Simulation summary

Task: estimate the ωB97M-V//ωB97X-D3(BJ) result for gaseous Cu(O2CH)2 (name: bis(formato)copper) (remark: not checked against measurements; spin-contaminated).
Answer: VIE 10.61 eV

Q: What does DFT-HSE06 give for (Zn, Si)-codoped w-AlN with Zn on 8.33% and Si on 8.33% of cation sites (stress-free, Al40Zn4Si4N48 SQS supercell, one configuration)?
A: The √(C33^D/ρ) is 10.63 km/s.